- Sc,H-codoped monoclinic HfO$_2$ (P21/c) with Sc on 3.12% of cation sites and H on 1.56% of anion sites, zero pressure, one Hf$_{31}$ScO$_{63}$H SQS: DFT (r2SCAN) (remark: not checked against measurements) energy difference from the polar Pca2_1 phase, E − E(Pca2_1) -63.8 meV per formula unit
- antipolar orthorhombic HfO$_2$ (Pbca) with 12.5 cat.% Y, 6.25 cat.% Ti and charge-compensating oxygen vacancies (3.12% of O sites), zero pressure, one Hf$_{26}$Y$_4$Ti$_2$O$_{62}$ SQS: DFT (r2SCAN) (remark: not checked against measurements; the polar phase is strongly distorted) energy difference from the polar Pca2_1 phase, E − E(Pca2_1) -10.2 meV per formula unit
- non-polar orthorhombic (Pbcn) HfO2 with Ca on 3.12% of the cation sites and Mo on 3.12% of the cation sites, stress-free, one quasi-random Hf30CaMoO64 cell: r2SCAN+rVV10 (remark: not checked against measurements) energy difference from the polar Pca2_1 phase, E − E(Pca2_1) 56.7 meV per formula unit
- antipolar orthorhombic (Pbca) HfO$_2$ co-doped with 6.25 cat.% Sr and 6.25 cat.% W, zero pressure, one Hf$_{28}$Sr$_2$W$_2$O$_{64}$ SQS: r2SCAN+rVV10 (remark: not checked against measurements) energy difference from the polar Pca2_1 phase, E − E(Pca2_1) -17.7 meV per formula unit
- antipolar orthorhombic (Pbca) ZrO2 with Ta on 6.25% of the cation sites and N on 3.12% of the anion sites, stress-free, one quasi-random Zr30Ta2O62N2 cell: r2SCAN+rVV10 (remark: not checked against measurements) energy difference from the polar Pca2_1 phase, E − E(Pca2_1) -11.4 meV per formula unit
- antipolar orthorhombic (Pbca) Hf$_{0.5}$Zr$_{0.5}$O$_2$ co-doped with 9.38 cat.% Sc and 9.38 cat.% P, zero pressure, one Hf$_{13}$Zr$_{13}$Sc$_3$P$_3$O$_{64}$ SQS: DFT (PBEsol) (remark: not checked against measurements) energy difference from the polar Pca2_1 phase, E − E(Pca2_1) 49.7 meV per formula unit
- monoclinic (P21/c) ZrO2 with Y on 12.5% of the cation sites, Ge on 6.25% of the cation sites and compensating vacancies on 3.12% of the O sites, stress-free, one quasi-random Zr26Y4Ge2O62 cell: HSE06 on r2SCAN+rVV10 geometries (remark: not checked against measurements; the polar phase is strongly distorted) energy difference from the polar Pca2_1 phase, E − E(Pca2_1) -22.0 meV per formula unit
- Sr-doped monoclinic ZrO$_2$ (P21/c) with 3.12% of cation sites doped, charge-compensating O vacancies on 1.56% of O sites and uncompensated O vacancies on a further 3.12%, zero pressure, one Zr$_{31}$SrO$_{61}$ SQS: DFT (LDA) (remark: not checked against measurements) energy difference from the polar Pca2_1 phase, E − E(Pca2_1) -19.5 meV per formula unit
- antipolar Pbca phase of Hf$_{0.5}$Zr$_{0.5}$O$_2$ with 3.12% cation-site Y and 1.56% anion-site H substitution, zero pressure, one Zr$_{16}$Hf$_{15}$YO$_{63}$H SQS: HSE06 on r2SCAN+rVV10 geometries (remark: not checked against measurements) energy difference from the polar Pca2_1 phase, E − E(Pca2_1) -7.6 meV per formula unit
- monoclinic (P21/c) ZrO2 with Mg on 3.12% of the cation sites, compensating vacancies on 1.56% of the O sites and uncompensated vacancies on 1.56% of the O sites, stress-free, one quasi-random Zr31MgO62 cell: DFT (PBEsol) (remark: not checked against measurements) energy difference from the polar Pca2_1 phase, E − E(Pca2_1) -44.3 meV per formula unit
- monoclinic (P21/c) Hf0.5Zr0.5O2 with Al on 3.12% of the cation sites and P on 3.12% of the cation sites, stress-free, one quasi-random Hf15Zr15AlPO64 cell: DFT (PBEsol) (remark: not checked against measurements) energy difference from the polar Pca2_1 phase, E − E(Pca2_1) -61.4 meV per formula unit
- (Ba,Mo)-codoped HfO$_2$ in the non-polar Pbcn phase, with Ba on 6.25% and Mo on 6.25% of cation sites, zero pressure, one Hf$_{28}$Ba$_2$Mo$_2$O$_{64}$ SQS: DFT (PBEsol) (remark: not checked against measurements) energy difference from the polar Pca2_1 phase, E − E(Pca2_1) 9.8 meV per formula unit
- antipolar orthorhombic (Pbca) Hf$_{0.5}$Zr$_{0.5}$O$_2$ co-doped with 3.12 cat.% Ga and 3.12 cat.% P, zero pressure, one Hf$_{15}$Zr$_{15}$GaPO$_{64}$ SQS: DFT (LDA) (remark: not checked against measurements) energy difference from the polar Pca2_1 phase, E − E(Pca2_1) 0.3 meV per formula unit
- antipolar orthorhombic (Pbca) ZrO$_2$ co-doped with 6.25 cat.% Y and 3.12 cat.% Mo, zero pressure, one Zr$_{29}$Y$_2$MoO$_{64}$ SQS: DFT (r2SCAN) (remark: not checked against measurements) energy difference from the polar Pca2_1 phase, E − E(Pca2_1) -8.6 meV per formula unit
- ZrO$_2$ + 6.25 at.% Pr (cation basis), orthorhombic Pbca, antipolar, with 1.56% of O sites empty to balance the dopant charge, zero pressure, one Zr$_{30}$Pr$_2$O$_{63}$ SQS: r2SCAN+rVV10 (remark: not checked against measurements) energy difference from the polar Pca2_1 phase, E − E(Pca2_1) -6.9 meV per formula unit
- Hf$_{0.25}$Zr$_{0.75}$O$_2$ + 12.5 at.% La (cation basis), orthorhombic Pbca, antipolar, with 3.12% of O sites empty to balance the dopant charge, zero pressure, one Zr$_{21}$Hf$_7$La$_4$O$_{62}$ SQS: HSE06 on r2SCAN+rVV10 geometries (remark: not checked against measurements; the polar phase is strongly distorted) energy difference from the polar Pca2_1 phase, E − E(Pca2_1) 7.8 meV per formula unit